Computed values

Task: estimate the r2SCAN meta-GGA result for CaCuF6 (P-1, No. 2).
Answer: elastic constant C44 50.0 GPa, elastic constant C55 21.3 GPa, elastic constant C66 8.7 GPa, elastic constant C14 12.4 GPa, elastic constant C15 24.2 GPa and elastic constant C16 17.3 GPa

Q: What does r²SCAN+rVV10 give for Na2H2P2O6·6H2O (C2/c)?
A: The elastic constant C44 is 17.5 GPa, the elastic constant C55 is 16.0 GPa, the elastic constant C66 is 13.1 GPa, the elastic constant C15 is 3.5 GPa, the elastic constant C25 is 2.1 GPa and the elastic constant C35 is -0.1 GPa.

Q: What does r2SCAN meta-GGA give for Fe2Ga9La3 (Immm, No. 71)?
A: The elastic constant C44 is 52.8 GPa, the elastic constant C55 is 61.2 GPa and the elastic constant C66 is 56.3 GPa.

Task: estimate the r2SCAN meta-GGA result for Sm7Rh3 (P63mc).
Answer: elastic constant C11 88.8 GPa, elastic constant C12 44.4 GPa, elastic constant C13 35.6 GPa, elastic constant C33 74.0 GPa and elastic constant C44 16.4 GPa